Computed values

Formula & Case & Theory & Remark & Result \\
\hline
otherwise clean silicon (001)-(2×1) surface & reaction PHC(CH3)3* → PC(CH3)3* + H* (decomposition of an adsorbed fragment; the group's H moves to a surface Si atom that is three or more bonds from its site, and its P atom bonds to a surface Si atom that is two bonds from its site) at the two atoms of one dimer (Si-PHC(CH3)3 and Si-H), 2.36 nm² cell & transition-state theory on RPBE//r2SCAN+rVV10 & r2SCAN+rVV10 missed its lab check on barriers & log10(k/s⁻¹) at 400 °C 7.8; log10(k/s⁻¹) at 600 °C 9.0; log10(k/s⁻¹) at 800 °C 9.7; log10(k/s⁻¹) at 1000 °C 10.2 \\
hydroxylated (101) surface of α-cristobalite SiO2, 4.9 OH nm⁻², all single silanols & reaction O-ZrCl3* + H2O + H2O → O-ZrCl2(OH)* + HCl + H2O (co-reactant's ligand exchange; following O-H* + ZrCl4 → O-ZrCl3* + HCl; the grafted Zr is bonded to one O and one OH of the surface), 1.63 nm² cell & transition-state theory on r2SCAN+rVV10 & this method missed its lab check on barriers; the products lie above the transition state & log₁₀ of the first-order rate constant for reaction from the adsorbed state, in s⁻¹, at 100 °C -2.3; log₁₀ of the first-order rate constant for reaction from the adsorbed state, in s⁻¹, at 200 °C 1.1; log₁₀ of the first-order rate constant for reaction from the adsorbed state, in s⁻¹, at 300 °C 3.4; log₁₀ of the first-order rate constant for reaction from the adsorbed state, in s⁻¹, at 400 °C 5.0 \\
clean Si(001)-(2×1) & reaction H2O(g) → OH* + H* (dissociative adsorption; OH goes to the Si atom and H to the Ge atom) at neighbouring atoms of two dimers in one row (bare Si and bare Ge), 2.36 nm² cell & transition-state theory on rev-vdW-DF2//r2SCAN+rVV10 & r2SCAN+rVV10 missed its lab check on barriers; the adsorbed state is at another site; the path was followed in a higher electronic state & log₁₀ of the first-order rate constant for reaction from the adsorbed state, in s⁻¹, at 400 °C 9.5; log₁₀ of the first-order rate constant for reaction from the adsorbed state, in s⁻¹, at 600 °C 10.1; log₁₀ of the first-order rate constant for reaction from the adsorbed state, in s⁻¹, at 800 °C 10.5; log₁₀ of the first-order rate constant for reaction from the adsorbed state, in s⁻¹, at 1000 °C 10.8 \\
β-Si3N4(0001) with 6.0 NH2 and 6.0 NH per nm² & reaction N-Hf(C5H5)(NMe2)2* + NH3 + NH3 → N-Hf(C5H5)(NH2)(NMe2)* + HNMe2 + NH3 (co-reactant's ligand exchange; following N-H* + HfCp(NMe2)3 → N-Hf(C5H5)(NMe2)2* + HNMe2; the grafted Hf is bonded to one NH of the surface), 1.50 nm² cell & transition-state theory on HSE06-D3(BJ)//r2SCAN+rVV10 & r2SCAN+rVV10 missed its lab check on barriers & log₁₀ of the first-order rate constant for reaction from the adsorbed state, in s⁻¹, at 100 °C -1.0; log₁₀ of the first-order rate constant for reaction from the adsorbed state, in s⁻¹, at 200 °C 1.4; log₁₀ of the first-order rate constant for reaction from the adsorbed state, in s⁻¹, at 300 °C 3.0; log₁₀ of the first-order rate constant for reaction from the adsorbed state, in s⁻¹, at 400 °C 4.0 \\